Simulation summary

HSE06 on r²SCAN geometries predicts that a Zn atom (bonded to 4 O; to 5 O without the defect; 2.42 Å from the defect) at an O vacancy holding one H (charge -1; as H on metal; the missing O was bonded to 1 In and 3 Zn; nearest metals Zn at 2.0 Å, Zn at 2.1 Å, Zn at 2.4 Å, In at 2.5 Å and Zn at 3.1 Å) in In-Zn-O in the amorphous phase (In:Zn at. ratio 1:3) (remark: such values missed their lab check; a learned potential made the glass; it may ionize in a larger cell; metals trap two of the electrons, and in HSE06 such forms are almost never as stable as charge +1; includes a lasting rearrangement of the glass; the sign means little, as η is near 1) has a ⁶⁷Zn quadrupolar coupling constant C_Q of 24.9 MHz.

HISS + one-dimensional multiphonon theory with HSE06 coupling predicts that substitutional Se in silicon (Si) (spin-polarized, total moment 1 μB at charge state +1 and 0 μB at charge state 0) (remark: from an extrapolated curve; other routes probably dominate; such values missed their lab check badly, and real capture can be far faster) has a σ_n (direct multiphonon, 300 K, q = +1) of 1.3e-16 cm².

r²SCAN+rVV10 gives the clean MgO(100) surface with an adsorbed In_3 cluster (most stable cluster geometry obtained, surface reaction not included) (remark: this method missed its lab check) a binding energy per atom relative to isolated adatoms (positive = bound) of 0.77 eV, an energy cost of splitting off one atom as an isolated adatom of 1.06 eV and a cohesive energy per atom of the adsorbed cluster, including its bonding to the surface, vs. free atoms (positive = bound) of 1.66 eV.

HSE06 on r²SCAN+rVV10 geometries predicts that O-bound H⁺ at the 180° (21-30) DW in wz-ZnO (kinked IDB*, kink spacing 2½ cells, migrating by kink motion, charge state +1, one defect per 89 Å² of wall) (remark: not checked against measurements; the defect partly reverses its neighbours; uncorrected for its images' field, which can attract the wall) has a barrier to the wall stepping through the defect in the more favourable direction of 0.597 eV, an energy barrier for the domain wall to step through the defect in the harder direction of 0.597 eV, a largest overall uphill energy for the domain wall to get past the defect, easier of the two directions of 0.829 eV and an overall activation energy for the domain wall to cross the defect, harder direction of 0.883 eV.

rev-vdW-DF2 gives SiBrI3(ads) on Si-terminated WSi2(112), tetragonal phase (remark: this method missed its lab check on binding energies; an adsorbate has partly split; some starts fell apart, so it may be short-lived) an adsorption free energy in the harmonic approximation at 200 °C and 10 Pa of -0.85 eV, an adsorption free energy in the harmonic approximation at 300 °C and 10 Pa of -0.60 eV and an adsorption free energy in the harmonic approximation at 400 °C and 10 Pa of -0.35 eV.

HSE06 gives an O vacancy holding one H (charge 0; as H on metal; the missing O was bonded to 1 In, 1 Ga and 2 Zn; nearest metals Zn at 1.9 Å, Ga at 2.0 Å, In at 2.1 Å, Zn at 2.3 Å and Zn at 3.4 Å) in amorphous 1:1:2 indium-gallium-zinc oxide (remark: not checked against measurements; a learned potential made the glass; it may ionize in a larger cell) an energy measured from the midpoint of the two neighbouring charge states' energies (never thermodynamically stable if positive) of 0.64 eV.

HSE06 on r²SCAN+rVV10 geometries predicts that an unsupported 4-cation-layer (011) slab cleaved from ferroelectric o-ZrO2 (Pca21) (polar axis along c, 3 H2O adsorbed on each surface and 1 H⁺ transferred from the positive to the negative surface per 38 Å² cell) (remark: not checked against measurements; some molecules are loosely bound and turn easily; sensitive to the arrangement of H; the k-mesh can miss a band edge) has an ionisation energy of the positively polarised face of 7.50 eV, an ionisation energy at the polarisation's negative face of 7.40 eV, an electron affinity (EA) on the face with positive polarisation charge of 1.91 eV, a depth of the conduction band minimum below the vacuum level of the negative polar face of 1.81 eV and a calculated bandgap energy (counting any surface states) of 5.6 eV.

HSE06 on r²SCAN+rVV10 geometries gives an unsupported 3-cation-layer (111) slab cleaved from ferroelectric o-HfO2 (Pca21) (polarization along c, H2O adsorbed on both sides, 4 per side per 45 Å² surface cell) (remark: this method missed its lab check; some molecules are loosely bound and turn easily; sensitive to the arrangement of H; the k-mesh can miss a band edge) an E_vac − E_VBM(bulk) at the positive polar surface of 6.23 eV and an ionization energy from the bulk VBM at the negative polar surface of 8.78 eV.

rev-vdW-DF2 predicts that ruthenium incorporated at one lattice site of the aluminum plane that terminates the (001) surface of theta-phase CuAl2 (Ru moves off-site on relaxation) (remark: this method missed its lab check on pure metals; run without spin, though it may be magnetic) has an E_f(Ru_Al) with respect to solid Ru and Al of 0.09 eV and an impurity segregation energy, E(this site) − E(same site type 4.7 Å deep) of 0.18 eV.

RPBE//r²SCAN+rVV10 gives the etch step HBr(g) → Br (on 1 Ti) + H (on 1 O) (HBr splitting its H-Br bond, starting over Ti and O) on bare anatase TiO2 (001) slab (1.28 nm² surface cell) (remark: not checked against measurements) an E(product) − E(separated reactants) of -1.69 eV.

ωB97M-V//r²SCAN+rVV10 predicts that the reaction O-H* + MoO2Cl2 → O-MoO2Cl* + HCl at a full inhibitor layer of 1,3-diisopropylimidazol-2-ylidene (bound by IiPr → IiPr*; 0.9 per nm²) on amorphous Al2O3 with 7.2 OH per nm² (1.11 nm² cell) (remark: not checked against measurements; one patch of a glass that a learned potential made; the slab has a lower form) has a TS energy relative to separated reactants of -0.88 eV, a barrier height measured from the adsorbed state of 0.86 eV, a reaction energy from the separated reactants to the adsorbed products of -1.63 eV and an overall reaction energy, separated reactants to separated products of -1.01 eV.

detailed balance with unit sticking on r²SCAN+rVV10//rev-vdW-DF2 gives cyclo[CH2CH2CH2CH2CH2] adsorbed on Si-terminated ZrSi2(021) (axes c < a < b) (remark: the same calculation in rev-vdW-DF2 missed its lab check on binding energies) a log10(k_des/s⁻¹) at 200 °C of 11.8, a log10(k_des/s⁻¹) at 300 °C of 12.5 and a log10(k_des/s⁻¹) at 400 °C of 12.9.

r²SCAN on PBEsol geometries gives randomly placed Co vacancies in CoSi [P213] (6.2 per 100 lattice sites, or 12% of the Co sites) an approximate relative contribution of cobalt to the PDOS at E_F of 92 % and an approximate relative contribution of silicon to the PDOS at E_F of 8 %.

PBE0-D3(BJ) on r²SCAN+rVV10 geometries predicts that the reaction Si-N + H2 → Si-H + H-N of one molecule with one Si-N bond in amorphous Si40O40N18C10H14 cell representing SiOCN with 11 at.% H (one scissile bond (1.73 Å, chosen for a low TS), attacked Si center bonded to 2 O, 1 N and 1 C, leaving-group N to 3 Si at 107° and 135° to the scissile bond) (remark: barely checked against measurements; the glass is a bond-switching model; probably about 0.2 eV too low, to judge by coupled cluster on molecules; the highest of 2 saddles; the attacked bond doesn't fully break) has a transition-state energy relative to the gas-phase molecule and pristine glass of 1.89 eV and an activation energy relative to the molecule's lowest-energy state next to the bond of 2.04 eV.

scalar-relativistic MP2 predicts that an isolated system of one neutral chromium atom and one neutral iridium atom (lowest state found, impact parameter b = 0, vs. E_cm) (remark: not checked against measurements; lacks spin-orbit coupling, which matters here; far from CCSD(T), as second order isn't enough) has a distance of closest approach at 1 eV of 1.539 Å, a distance of closest approach at 3 eV of 1.506 Å, a distance of closest approach at 10 eV of 1.401 Å and a distance of closest approach at 30 eV of 1.257 Å.

RPBE predicts that Cl at the Σ5 (001) twist GB in fcc Rh (Γ = 1/0.72 atoms/nm²) (remark: only its sign in r2SCAN was checked against measurements) has a Rice-Wang ΔW_sep per solute, most favorable free-surface site on either side of the fracture (< 0 embrittling) of -3.52 eV.